Computed values

Calculations on MgVN2 (10-10) [R-3m] (film 6.7 angstroms in thickness) with r2SCAN+D3(BJ)-ATM yield a net magnetization of 0.25 μ_B/atom.